Relaxed structures from a DFT study of a free-standing 0.75 nm diameter [100] nanowire of Ru2Al3 (I4/mmm); 10 atoms per repeat

They can include metastable forms, forms that only their symmetry keeps from distorting, and reference structures, such as a clean host or a free molecule. Many lattices were held, and may come from another functional.

A wire (6 Al and 4 Ru atoms), relaxed in PBEsol:
10
Lattice="3.076 0 0 0 18.5 0 0 -9.25 16.0215" pbc="T F F"
Al 0 4.292 4.944
Ru 1.538 5.756 6.247
Ru 1.538 2.841 6.271
Al 0 7.093 7.599
Al 0 4.345 7.736
Al 0 1.551 7.752
Ru 1.538 2.888 9.182
Ru 1.538 5.95 9.304
Al 0 4.274 10.485
Al 0 7.259 10.588

A wire (6 Al and 4 Ru atoms, spin-polarized), relaxed in r2SCAN:
10
Lattice="3.076 0 0 0 18.5 0 0 -9.25 16.0215" pbc="T F F"
Al 0 4.301 4.956
Ru 1.538 2.808 6.234
Ru 1.538 5.771 6.24
Al 0 7.08 7.62
Al 0 4.327 7.72
Al 0 1.563 7.757
Ru 1.538 2.881 9.198
Ru 1.538 5.954 9.309
Al 0 4.291 10.475
Al 0 7.274 10.598
